DFT results

At the DFT-PBEsol level, Ir₂W₃Zr₃ (space group No. 25) shows a density of states within about 0.2 eV of the Fermi level of 0.689 states/eV per atom.